First-principles data

Formula & System & Method & Remark & Hill bulk modulus [GPa] & Hill shear modulus [GPa] \\
\hline
orthorhombic Pca2_1 ZrO$_{2}$ with Y and Sc on 6.25% and 6.25% of the cation sites and compensating V_O on 3.12% of the O sites & zero external stress, random alloy modelled by one Zr$_{28}$Y$_{2}$Sc$_{2}$O$_{62}$ SQS & r2SCAN+rVV10 & not checked against measurements; a more distorted form of the stress-free polar phase is lower & 207 & 91 \\
polar Pca2₁ phase of ZrO$_{2}$ with 3.12 cat.% La and Cl on 1.56% of anion sites & zero external stress, random alloy modelled by one Zr$_{31}$LaO$_{63}$Cl SQS & r2SCAN meta-GGA & not checked against measurements & 191 & 99 \\
orthorhombic Pca2_1 ZrO$_{2}$ with Gd and Sc on 3.12% and 3.12% of the cation sites and compensating V_O on 1.56% of the O sites & zero external stress, random alloy modelled by one Zr$_{30}$GdScO$_{63}$ SQS & DFT (PBEsol) & not checked against measurements & 204 & 96 \\
HfO$_{2}$ in the tetragonal P42/nmc structure with Yb replacing 18.8% of the cations, charge-balanced by vacancies on 4.69% of the O sites & zero external stress, random alloy modelled by one Hf$_{26}$Yb$_{6}$O$_{61}$ SQS & r2SCAN+rVV10 & not checked against measurements; the tetragonal cell is distorted, and is tetragonal only on average; nearer to cubic than to tetragonal & 215 & 81 \\
monoclinic (P21/c) HfO2 with Ba on 6.25% of the cation sites and Mo on 6.25% of the cation sites & stress-free, one quasi-random Hf28Ba2Mo2O64 cell & r2SCAN+rVV10 & not checked against measurements & 176 & 62 \\
La-doped tetragonal ZrO$_{2}$ (P42/nmc, 6.25% cation substitution, 1.56% of O sites vacant for charge compensation) with dopants sequentially filling adjacent cation planes perpendicular to the b axis of the polar phase & fully relaxed Zr$_{30}$La$_{2}$O$_{63}$ supercell & r2SCAN+rVV10 & not checked against measurements; the tetragonal cell is distorted, and is tetragonal only on average & 177 & 69 \\
polar orthorhombic (Pca21) HfO$_{2}$ with Ca on 6.25% of the cation sites and Mo on 6.25% of the cation sites & zero external stress, random alloy modelled by one Hf$_{28}$Ca$_{2}$Mo$_{2}$O$_{64}$ SQS & r2SCAN+rVV10 & not checked against measurements & 202 & 108 \\
Ba-substituted m-phase ZrO$_{2}$ (P21/c) with a Ba cation fraction of 3.12% and a compensating O-vacancy fraction of 1.56% & zero external stress, random alloy modelled by one Zr$_{31}$BaO$_{63}$ SQS & r2SCAN+rVV10 & not checked against measurements & 159 & 89 \\
tetragonal (P42/nmc) Hf0.5Zr0.5O2 with Ca on 6.25% of the cation sites and compensating vacancies on 3.12% of the O sites & stress-free, one quasi-random Hf15Zr15Ca2O62 cell & r2SCAN+rVV10 & not checked against measurements; the tetragonal cell is distorted, and is tetragonal only on average & 203 & 82 \\
P21/c ZrO$_{2}$ with 6.25% of the cations replaced by Si & zero external stress, random alloy modelled by one Zr$_{30}$Si$_{2}$O$_{64}$ SQS & r2SCAN+rVV10 & not checked against measurements & 200 & 87 \\
tetragonal (P42/nmc) HfO2 with Y on 6.25% of the cation sites, Gd on 6.25% of the cation sites and compensating vacancies on 3.12% of the O sites & stress-free, one quasi-random Hf28Y2Gd2O62 cell & r2SCAN+rVV10 & not checked against measurements; the tetragonal cell is distorted, and is tetragonal only on average & 216 & 71 \\
orthorhombic Pca2_1 ZrO$_{2}$ with La and Al on 3.12% and 3.12% of the cation sites and compensating V_O on 1.56% of the O sites & zero external stress, random alloy modelled by one Zr$_{30}$LaAlO$_{63}$ SQS & r2SCAN meta-GGA & not checked against measurements & 186 & 99 \\
polar Pca2₁ phase of ZrO$_{2}$ with 6.25 cat.% Sc and F on 3.12% of anion sites & zero external stress, random alloy modelled by one Zr$_{30}$Sc$_{2}$O$_{62}$F$_{2}$ SQS & r2SCAN meta-GGA & not checked against measurements & 201 & 104 \\
polar orthorhombic (Pca21) HfO$_{2}$ with Gd on 3.12% of the cation sites and Nb on 3.12% of the cation sites & zero external stress, random alloy modelled by one Hf$_{30}$GdNbO$_{64}$ SQS & DFT-LDA & not checked against measurements & 234 & 117 \\
polar orthorhombic (Pca21) ZrO2 with uncompensated vacancies on 1.56% of the O sites & stress-free, Zr32O63 cell & HSE06 hybrid DFT & not checked against measurements & 206 & 108 \\
polar orthorhombic (Pca21) HfO$_{2}$ with La on 6.25% of the cation sites and Nb on 6.25% of the cation sites & zero external stress, random alloy modelled by one Hf$_{28}$La$_{2}$Nb$_{2}$O$_{64}$ SQS & r2SCAN meta-GGA & not checked against measurements & 202 & 106 \\
polar orthorhombic (Pca21) Hf$_{0.5}$Zr$_{0.5}$O$_{2}$ with Y on 12.5% of the cation sites and Ta on 12.5% of the cation sites & zero external stress, random alloy modelled by one Hf$_{12}$Zr$_{12}$Y$_{4}$Ta$_{4}$O$_{64}$ SQS & HSE06 hybrid DFT & not checked against measurements & 192 & 104 \\
Y-substituted m-phase ZrO$_{2}$ (P21/c) with an Y cation fraction of 18.8% and a compensating O-vacancy fraction of 4.69% & zero external stress, random alloy modelled by one Zr$_{26}$Y$_{6}$O$_{61}$ SQS & r2SCAN+rVV10 & not checked against measurements & 173 & 82 \\
orthorhombic Pca2_1 HfO$_{2}$ with Y and Sc on 6.25% and 6.25% of the cation sites and compensating V_O on 3.12% of the O sites & zero external stress, random alloy modelled by one Hf$_{28}$Y$_{2}$Sc$_{2}$O$_{62}$ SQS & DFT-LDA & not checked against measurements & 227 & 102 \\
Hf$_{0.5}$Zr$_{0.5}$O$_{2}$ in the tetragonal P42/nmc structure with Y replacing 6.25% of the cations, charge-balanced by vacancies on 1.56% of the O sites & zero external stress, random alloy modelled by one Hf$_{15}$Zr$_{15}$Y$_{2}$O$_{63}$ SQS & r2SCAN+rVV10 & not checked against measurements & 199 & 72 \\
polar orthorhombic Hf$_{0.5}$Zr$_{0.5}$O$_{2}$ (space group 29) with a cation-site Sn fraction of 6.25% & zero external stress, random alloy modelled by one Hf$_{15}$Zr$_{15}$Sn$_{2}$O$_{64}$ SQS & r2SCAN meta-GGA & not checked against measurements & 189 & 107 \\
Al-doped monoclinic ZrO$_{2}$ (P21/c) with 6.25% of cation sites doped, charge-compensating O vacancies on 1.56% of O sites and uncompensated O vacancies on a further 1.56% & zero external stress, random alloy modelled by one Zr$_{30}$Al$_{2}$O$_{62}$ SQS & r2SCAN+rVV10 & not checked against measurements & 175 & 85 \\
monoclinic (P21/c) Hf$_{0.5}$Zr$_{0.5}$O$_{2}$ with La on 6.25% of cation sites and F on 3.12% of anion sites & zero external stress, random alloy modelled by one Hf$_{15}$Zr$_{15}$La$_{2}$O$_{62}$F$_{2}$ SQS & r2SCAN+rVV10 & not checked against measurements & 159 & 85 \\
B-substituted m-phase HfO$_{2}$ (P21/c) with a B cation fraction of 6.25% and a compensating O-vacancy fraction of 1.56% & zero external stress, random alloy modelled by one Hf$_{30}$B$_{2}$O$_{63}$ SQS & r2SCAN+rVV10 & not checked against measurements & 212 & 97 \\
Y-doped ferroelectric ZrO$_{2}$ (Pca21, 6.25% cation substitution, 1.56% of O sites vacant for charge compensation) with dopants filling adjacent (001) cation planes one after another & fully relaxed Zr$_{30}$Y$_{2}$O$_{63}$ supercell & HSE06 hybrid DFT & not checked against measurements & 205 & 96 \\
polar orthorhombic ZrO$_{2}$ (space group 29) with cation-site Co at 6.25% and compensating O vacancies on 3.12% of the O sublattice & zero external stress, random alloy modelled by one Zr$_{30}$Co$_{2}$O$_{62}$ SQS & r2SCAN meta-GGA & not checked against measurements & 188 & 91 \\
polar orthorhombic (Pca21) ZrO2 with Sr on 3.12% of the cation sites and Mo on 3.12% of the cation sites & stress-free, one quasi-random Zr30SrMoO64 cell & r2SCAN meta-GGA & not checked against measurements & 156 & 93 \\
Y-doped polar orthorhombic ZrO$_{2}$ (Pca2₁) with Y on 12.5% of cation sites, compensating vacancies on 3.12% of O sites, and the dopants filling adjacent cation planes normal to b in turn & fully relaxed Zr$_{28}$Y$_{4}$O$_{62}$ supercell & r2SCAN meta-GGA & not checked against measurements; the polar phase is strongly distorted & 197 & 87 \\
polar orthorhombic ZrO$_{2}$ (space group 29) with cation-site Al at 18.8% and compensating O vacancies on 4.69% of the O sublattice & zero external stress, random alloy modelled by one Zr$_{26}$Al$_{6}$O$_{61}$ SQS & HSE06 hybrid DFT & not checked against measurements; the polar phase is strongly distorted & 175 & 70 \\
polar orthorhombic (Pca21) ZrO2 with N on 3.12% of the anion sites and H on 3.12% of the anion sites & fully relaxed Zr$_{32}$O$_{60}$N$_{2}$H$_{2}$ supercell & DFT-LDA & not checked against measurements & 227 & 106 \\
Co-substituted m-phase ZrO$_{2}$ (P21/c) with a Co cation fraction of 9.38% and a compensating O-vacancy fraction of 4.69% & zero external stress, random alloy modelled by one Zr$_{29}$Co$_{3}$O$_{61}$ SQS & r2SCAN+rVV10 & not checked against measurements & 182 & 80 \\
orthorhombic Pca2_1 ZrO$_{2}$ with Al and Y on 6.25% and 6.25% of the cation sites and compensating V_O on 3.12% of the O sites & zero external stress, random alloy modelled by one Zr$_{28}$Al$_{2}$Y$_{2}$O$_{62}$ SQS & r2SCAN+rVV10 & not checked against measurements; a more distorted form of the stress-free polar phase is lower & 189 & 85 \\